crystal, case, method, remark, result
nitrided SiO2/4H-SiC (polar faces), "Si atom (bonded to 2 O at 1.64 Å, 1 C at 1.86 Å and 1 Si at 2.53 Å; 1.5 Å from the defect's centre; 1.0 Å into the amorphous SiO2 from the interface at the C face (000-1) of 4H-SiC) at an O vacancy (charge 0; 1.5 Å into the amorphous SiO2 from the interface at the C face (000-1) of 4H-SiC) in a stack", r2SCAN ΔSCF on HSE06 geometries, atoms' shifts narrowly missed their lab check; one small model of the interface; the frozen core made Si's shifts 12% too large in test molecules, "E_B(Si 2p, with defect) − E_B(Si 2p, same atom without defect) -0.79 eV"
a-In–Ga–Zn–O with cation ratio In:Ga:Zn = 5:1:6, "O atom (bonded to 2 In, 1 Ga and 1 Zn; 3.28 Å from the defect) at an O vacancy (charge 0; the missing O was bonded to 2 In and 2 Zn; nearest metals In at 1.6 Å, In at 1.9 Å, Zn at 2.3 Å, Zn at 2.7 Å and Zn at 2.9 Å)", LAK on r2SCAN geometries, such values missed their lab check; a learned potential made the glass, ¹⁷O quadrupole coupling C_Q (eQV_zz/h) 3.18 MHz
Sc in place of one Ru atom 4.2 Å below the Ru/Si-terminated CsCl-type RuSi(110) surface, -, BEEF-vdW on rescaled rev-vdW-DF2 geometries, the same calculation in rev-vdW-DF2 missed its lab check on pure metals, substitutional energy of Sc at the Ru site (μ_Sc and μ_Ru from the pure solids) 1.36 eV
hydroxyl-terminated wurtzite ZnO(0001) with bridging OH at a surface density of 5.6 nm⁻², "O atom (bonded to 2 H, and to Zn of the surface; donating 2 H bonds to O) of intact adsorbed H2O, at a coverage of 0.92/nm²", r2SCAN ΔSCF on r2SCAN+rVV10 geometries, not checked against measurements; the slab has an unscreened polarization field; a bond of the surface opens, "O 1s XPS peak shift in binding energy, referenced to O with 2 bonded H neighbours in H2O vapour -4.50 eV; initial-state contribution to the O 1s core-level shift relative to O bonded to 2 H in gas-phase H2O -1.63 eV; final-state term of ΔBE(O 1s) vs. gas-phase H2O (reference O bonded to 2 H) -2.87 eV"
SiH3SiH2SiH2 adsorbed on Si-terminated CoSi2(111) precovered with 5.4 Co per nm², 1.12 nm² cell, rev-vdW-DF2, this method missed its lab check on clean surfaces; an adsorbate has partly split, E_form using SiH4 gas and H2 gas as references -3.90 eV
extra Ag atom in amorphous hydrogenated SiC (SiC:H) containing 42% H, "0 charge state, average over supercells", HSE06 on r2SCAN geometries, not checked against measurements; the glass is a bond-switching model; charge or spin leaves the guest in some cells, activation barrier for moving 10 Å from the ground-state site 1.21 eV
amorphous GaZnO_x (Ga/Zn = 1/1), "H atom (neighbours Ga at 1.56 Å (which has 3 O); nearest O at 2.78 and 2.80 Å) at an O vacancy holding one H (charge -1; as H on metal; the missing O was bonded to 1 Ga and 3 Zn; nearest metals Ga at 1.8 Å, Zn at 2.6 Å, Zn at 2.6 Å, Zn at 2.7 Å and Ga at 2.8 Å)", r²SCAN, "such values missed their lab check, which had only other elements; a learned potential made the glass; metals trap two of the electrons; includes a lasting rearrangement of the glass", electric quadrupole coupling constant C_Q of the ²H nucleus 0.074 MHz; EFG asymmetry parameter η 0.02
CH3CC* → CH2CC* + H* step on the (101) face of Al/Cu-terminated θ-CuAl2, -, rev-vdW-DF2, -, "d_TS(C-H), breaking bond 1.61 Å; imaginary frequency of the transition state (magnitude, rigid slab) 1125 cm⁻¹; net adsorbate charge at the transition state from Bader analysis -2.68 e; ΔZPE‡ (forward) -0.15 eV"